Calculated properties

## diamond-cubic Ge (space group Fd-3m), N on Ge's site next to a vacancy of Ge, at the measured lattice, charge -3, atom: Ge with 1 N at 1.95 Å and 3 Ge at 2.47 to 2.53 Å, 2.0 Å from the defect
r²SCAN results
Bader charge of Ge (ground state): 0.49 e
change in the Bader charge of Ge (from the perfect crystal): 0.49 e